Crystal & Symmetry & System & Theory & Result \\
\hline
γ-Sr2GeSe4 & - & biaxial ε∥ = -0.75%, (001) plane & r²SCAN & longest distance from Se to its first shell of neighbours 2.377 Å; strain normal to the (001) plane 0.501 % \\
BiSbSTeSe & Cm & +1% biaxial strain in the (100) plane & r2SCAN+D3(BJ) & longest distance from Se to its first shell of neighbours 3.178 Å; strain normal to the (100) plane -1.038 % \\
ordered Cd0.75Zn0.25Se & Amm2, #38 & - & HSE & longest distance from Se to its first shell of neighbours 2.675 Å \\
TeSe2 & C2, #5 & +1.6% strain applied along the [010] axis & HSE06+D3 & longest distance from Se to its first shell of neighbours 2.558 Å \\
MgCu2SiSeTe3 & Cm & +1.5% biaxial strain in the (001) plane & HSE & longest distance from Se to its first shell of neighbours 2.642 Å; strain normal to the (001) plane -1.881 % \\
Cs2TiSe3 & Cmcm, #63 & biaxial ε∥ = -2%, (010) plane & HSE & longest distance from Se to its first shell of neighbours 2.510 Å; strain normal to the (010) plane 1.603 % \\
orthorhombic Sb2Se3 & - & biaxial ε∥ = -1%, (100) plane & HSE06+D3 & longest distance from Se to its first shell of neighbours 2.772 Å; strain normal to the (100) plane 1.121 % \\
Ca3Tl3SeS2Cl3 & Cm, #8 & -2% strain applied along the [100] axis & r2SCAN+rVV10 & longest distance from Se to its first shell of neighbours 3.039 Å; mean transverse strain 0.596 % \\